First-principles data

Task: estimate the r2SCAN+rVV10 result for a C atom (in a molecule with no bond to the surface; bonded to 3 H and N) of intact adsorbed MeNH2 on α-cristobalite SiO2(101) with 4.9 single silanols per nm² (coverage 0.61 per nm²).
Answer: C-H bond distance 1.09 Å, C-N bond distance 1.47 Å and height above the topmost non-hydrogen atom of the adsorbate-free surface 1.3 Å

Task: estimate the r2SCAN+rVV10 result for a C atom (bonded to H, O and 2 C) of intact adsorbed iPrOH on aminated m-HfO$_2$(001) (3.8 μ-NH$_2$ nm⁻², 3.8 μ-OH nm⁻²) (coverage 0.95 per nm²) (remark: the surface is metastable, as it has a lower form).
Answer: C-H bond distance 1.09 Å, C-O bond distance 1.44 Å, C–C bond length 1.52 Å and height above the topmost non-hydrogen atom of the adsorbate-free surface 2.1 Å